r²SCAN+rVV10 predicts that Ga2S3 in R-3m has a mean Bader charge (Ga) of 1.35 e and a mean Bader charge (S) of -0.90 e.
DFT (r2SCAN) predicts that orthorhombic Zr3RhS in Cmcm, orthorhombic has a mean Bader charge (Zr) of 1.36 e, a mean Bader charge (Rh) of -2.36 e and a mean Bader charge (S) of -1.71 e.